First-principles data

* HgBr (I4/mmm): HSE calculated E_g^dir 3.42 eV, calculated band gap in the presence of spin-orbit coupling 2.73 eV, calculated lowest direct bandgap including spin-orbit interaction 3.41 eV
* C12H22IPSi (P21): r2SCAN+rVV10 calculated E_g^dir 3.16 eV, calculated band gap in the presence of spin-orbit coupling 2.89 eV
* CrCmTeO6 (P-31c): HSE calculated E_g^dir 4.63 eV, calculated band gap in the presence of spin-orbit coupling 3.96 eV
* yttrium vanadium oxide Y2V3O9 (P21): HSE calculated E_g^dir 2.09 eV
* potassium beryllium selenide K2Be3Se4 (P2/c): r²SCAN calculated E_g^dir 3.62 eV
* Hf3Ag2OF12 (R-3m): HSE calculated E_g^dir 5.15 eV, calculated band gap in the presence of spin-orbit coupling 5.02 eV, calculated lowest direct bandgap including spin-orbit interaction 5.05 eV
* rubidium sodium silver phosphide RbNaAgP (P21/m): r2SCAN+rVV10 calculated E_g^dir 1.46 eV
* potassium scandium titanium sulfide K2Sc2TiS6 (C2/m): r²SCAN calculated E_g^dir 1.46 eV